When TiMn2Ga (Fm-3m) (under biaxial strain of -1.2% in the (001) plane) is calculated with DFT-PBEsol, the density of electronic states g(E) within roughly 0.2 eV on either side of the Fermi level is 0.549 states/eV per atom, the avg. Fermi velocity vF is 1.948 10⁵ m/s, the spin polarization near the Fermi level is -84.01 %, the max. atomic spin moment ms is 1.748 Bohr magnetons, the energy relative to the unstrained structure is 2.792 meV per atom and the ⟨σ∥⟩ (tension positive) is -2.966 GPa.

When YPdP (P63/mmc) (under biaxial strain of +1% in the (0001) plane) is calculated with DFT (r2SCAN), the density of electronic states g(E) within roughly 0.2 eV on either side of the Fermi level is 0.315 states/eV per atom, the energy relative to the unstrained structure is 2.559 meV per atom and the ⟨σ∥⟩ (tension positive) is 2.401 GPa.

When BaIn2 (Imma) is calculated with DFT (LDA), the density of electronic states g(E) within roughly 0.2 eV on either side of the Fermi level is 0.211 states/eV per atom.

When CsSn4Bi3 (P4/mmm) is calculated with DFT-PBEsol, the density of electronic states g(E) within roughly 0.2 eV on either side of the Fermi level is 0.443 states/eV per atom, the c11 is 60.74 GPa, the c12 is 16.54 GPa, the c13 is 29.67 GPa, the c33 is 28.03 GPa and the c44 is 0.64 GPa.

When BaVO2H (P4/mmm) is calculated with BLYP, the density of electronic states g(E) within roughly 0.2 eV on either side of the Fermi level is 0.456 states/eV per atom, the spin polarization near the Fermi level is 98.15 % and the max. atomic spin moment ms is 1.830 Bohr magnetons.

When WRuCoPt (Pmmm) (same cell size and shape as WRuCoNi) is calculated with r2SCAN+rVV10, the density of electronic states g(E) within roughly 0.2 eV on either side of the Fermi level is 0.464 states/eV per atom, the avg. Fermi velocity vF is 4.408 10⁵ m/s, the spin polarization near the Fermi level is 6.95 % and the max. atomic spin moment ms is 1.021 Bohr magnetons.

When Sc3N2 (P-3m1) (under biaxial strain of +0.5% in the (0001) plane) is calculated with WC, the density of electronic states g(E) within roughly 0.2 eV on either side of the Fermi level is 0.319 states/eV per atom.

When RbAg2H3 (Immm) (same cell size and shape as RbNa2H3) is calculated with DFT (r2SCAN), the density of electronic states g(E) within roughly 0.2 eV on either side of the Fermi level is 0.098 states/eV per atom.

We ran rev-vdW-DF2 on Ti2RhPtPb2 (P-6m2) (same cell size and shape as Ti2RhPtAl2) and found that its density of electronic states g(E) within roughly 0.2 eV on either side of the Fermi level is 0.660 states/eV per atom.

When Ga3P2Bi (P3m1) (same cell size and shape as Ga3P2Sb) is calculated with DFT (r2SCAN), the density of electronic states g(E) within roughly 0.2 eV on either side of the Fermi level is 0.091 states/eV per atom.

When GaSb (Fm-3m) is calculated with PBEsol+SOC, the density of electronic states g(E) within roughly 0.2 eV on either side of the Fermi level is 0.506 states/eV per atom and the avg. Fermi velocity vF is 11.57 10⁵ m/s.

We ran rev-vdW-DF2 on HfNi5 (Cmmm) (under biaxial strain of +1.5% in the (100) plane) (remark: doubtful: the average over energy may be far from the value at the Fermi level itself, and can even change the other way) and found that its density of electronic states g(E) within roughly 0.2 eV on either side of the Fermi level is 1.007 states/eV per atom.

When ordered Ba0.5Sr0.5IrGe3 (Amm2) is calculated with hybrid DFT (HSE06), the density of electronic states g(E) within roughly 0.2 eV on either side of the Fermi level is 0.309 states/eV per atom.

We ran DFT-PBEsol on Hf4GaSnN2 (P-6m2) and found that its density of electronic states g(E) within roughly 0.2 eV on either side of the Fermi level is 0.393 states/eV per atom, its Hill-averaged shear modulus GH is 97.87 GPa, its VRH Young's modulus is 245.8 GPa, its c11 is 285.1 GPa, its c12 is 91.01 GPa and its c13 is 120.5 GPa.

When CdCuAg4 (C2/m) is calculated with r2SCAN+SOC, the density of electronic states g(E) within roughly 0.2 eV on either side of the Fermi level is 0.262 states/eV per atom.

We ran hybrid DFT (HSE06) on TiSTe (P-3m1) (-3% biaxial strain in the (0001) plane) and found that its density of electronic states g(E) within roughly 0.2 eV on either side of the Fermi level is 0.326 states/eV per atom.